{"formula": "Sr2LaTaO6 (strontium lanthanum tantalum oxide)", "sg": "C2/m, no. 12", "xc": "r2SCAN+D3(BJ)", "hole mass (harmonic mean over directions) [m_e]": 3.153, "highest zone-centre vibration of the computed cell [cm⁻¹]": 785.9}
{"formula": "Ga2AlNP2", "sg": "I-4m2, no. 119", "xc": "r²SCAN", "hole mass (harmonic mean over directions) [m_e]": 0.302}